Computed values

Compound	Symmetry	System	Theory	Remark	Result
[RuO(C3H2O4)(H2O)3] in aqueous solution	-	octahedral, triplet, ligand bound by 2 carboxyl O; ligand, in any protonation state: malonate	B3LYP-D4/C-PCM with no outer waters	-	O-H bond length of the most positive H 0.973 Å; zero-point energy 351.7 kJ/mol; coordination number of Ru 6
4H-SiC(0001) slab whose top-layer Si atoms are each capped with a single H	-	etch step (*C)3Si• + COF2(g) → (*C)3SiF + COF(g) (the dangling bond taking F from COF2), simulation box with 0.98 nm² in-plane area	r²SCAN+rVV10	on the hexagonally stacked one of this polytype's two terraces	Si-F distance at the transition state (a bond that the reaction forms) 2.20 Å; F-C distance at the transition state (a bond that the reaction breaks) 1.51 Å; lower bound on the transition state's imaginary frequency 626 cm-1
amorphous phase of InGaZnO4 (3 K/ps quench)	-	O atom (neighbours Ga at 1.96 Å (which has 4 O), In at 2.09 Å (5 O), In at 2.17 Å (5 O), Zn at 2.25 Å (5 O); 1.8 Å from the defect) at an O vacancy (charge +2; the missing O was bonded to 2 In and 1 Ga; nearest metals In at 2.0 Å, Ga at 2.1 Å, Ga at 2.5 Å, In at 2.7 Å and Ga at 3.3 Å)	HSE06 ΔSCF on r²SCAN geometries	not checked against measurements; a learned potential made the glass; without the cell's charged background, about 0.2 eV higher per unit of positive charge	core-level O 1s binding-energy shift (relative to its element's mean in the defect-free film) 0.48 eV
alpha-GaN	-	point defect Mn_{Ga}, charge +1, spin 3/2, about Cs symmetry, nucleus: Ga with 4 N at 1.93 to 2.01 Å, 3.21 Å from the atom with the most spin	PBEsol on HSE06 geometries	-	quadrupole coupling eQVzz/h of ⁶⁹Ga 18.5 MHz; net spin on the atom (in its Voronoi cell) 0.009 electrons
amorphous indium zinc oxide with an atomic In:Zn ratio of 1:2	-	Zn atom (neighbours O at 1.90, 1.92 and 1.96 Å; nearest metal Zn at 2.91 Å; 2.24 Å from the defect) at an O vacancy (charge +2; the missing O was bonded to 2 In and 2 Zn; nearest metals In at 2.2 Å, Zn at 2.2 Å, In at 2.3 Å, Zn at 2.8 Å and Zn at 3.4 Å)	LAK on r²SCAN geometries	such values missed their lab check; a learned potential made the glass	quadrupole coupling C_Q of ⁶⁷Zn 50.6 MHz; field-gradient asymmetry η 0.43
W/o-ZrO2/W stack in short circuit ((001)-oriented Pca2_1 film, (110)-oriented metal)	-	8 cation planes thick, bcc W strained to fit the film, abrupt single-domain model, polarization counted from cubic fluorite, with 1 O added for each outermost cation at its top interface, polarized away from the top interface, planes counted from the interface that the polarization points away from	r²SCAN+rVV10	not checked against measurements	mean cation Bader charge in cation plane 7 2.67 e; mean cation Bader charge in cation plane 8 2.30 e
zinc-blende GaP	F-43m	Y on Ga's site, charge 0	r²SCAN	such values missed their lab check, which had only other elements; one k-point can split like atoms by about 0.3 eV	initial-state P 2p binding-energy shift from the perfect crystal (mean over 4 atoms 2.6 Å from the defect's centre) -0.62 eV; initial-state Ga 2p binding-energy shift from the perfect crystal (mean over 11 atoms 3.9 Å from the defect's centre) -0.02 eV; initial-state P 2p binding-energy shift from the perfect crystal (mean over 4 atoms 4.5 Å from the defect's centre) 0.05 eV; initial-state Ga 2p binding-energy shift from the perfect crystal (one atom 5.4 Å from the defect's centre) 0.03 eV
AlAs	F-43m	stretched along [100] with all other stress components relaxed to a constant 8 GPa hydrostatic pressure, stress and strain in excess of their hydrostatic values	GGA-PBEsol	-	true tensile stress (at 1% tensile strain) 0.71 GPa; true tensile stress (at 2.5% tensile strain) 1.88 GPa; true tensile stress (at 5% tensile strain) 4.02 GPa; true tensile stress (at 7.5% tensile strain) 6.44 GPa; true tensile stress (at 10% tensile strain) 9.05 GPa; true tensile stress (at 12.5% tensile strain) 11.9 GPa
BaTiO3	P4mm	tetragonal perovskite, pulled along [111] with every other stress component zero	GGA-PBEsol	in r2SCAN the structure is unstable, or nearly so, even before it's strained	true tensile stress (at 10.3% tensile strain) 13.6 GPa; true tensile stress (at 10.6% tensile strain) 13.4 GPa; true tensile stress (at 10.9% tensile strain) 13.3 GPa; true tensile stress (at 11.2% tensile strain) 13.5 GPa; true tensile stress (at 12.5% tensile strain) 13.6 GPa; true tensile stress (at 12.8% tensile strain) 13.6 GPa
thermal ALD of Ir on Ir(211) using Ir(CH2CHCH2)(CO)3 and O2	-	doses: 10 Pa for 2 s then 100 Pa for 10 s, with 5 s purges	a mean-field microkinetic model on RPBE//rev-vdW-DF2 (worse than guessing on published processes)	this model missed its lab check; every site acts as a step edge in the model; the precursor already loosens a ligand as it lands; the model has no sink for the precursor's carbon, so any that stays limits growth; crowding rests on a rough rule; self-limited growth, with solid C favoured; not yet steady; growth that counts as self-limited may still rise with the dose	net Ir growth per cycle (100 °C) 2.6 atoms/nm²
hydroxylated α-cristobalite SiO2(101) (single silanols, 4.9 OH/nm²)	-	band of the bend of OH bonded to Si (mixed with the bend of OH bonded to Ge; the higher in wavenumber of 2 such; one mode per cell) at the reacting site before the step Ge-O-H* + HfCl4 → Ge-O-HfCl3* + HCl (earlier: GeCl4 binds at O-H and loses Cl as HCl, then H2O replaces the grafted group's Cl with OH, releasing HCl (three times)), computational cell 1.6 nm² in area	r²SCAN+rVV10	such values missed their lab check in r2SCAN+rVV10	harmonic wavenumber 1053 cm-1; harmonic wavenumber with D in place of H 795 cm-1
isolated slab with 8 metal-atom layers built from bulk ferroelectric Pca21 HfO2 in the (011) orientation	-	polar axis: c, surface substitution: O by NH, 1 per face, cell area: 37 Å²	r²SCAN+rVV10	not checked against measurements; includes the effect of the field from its faces' net charge; the bare film is only metastable; it may have no barrier to the lower form; only metastable	energy change from the bare film (per O replaced by NH, taking up NH3 and giving off H2O, negative if favorable) 1.051 eV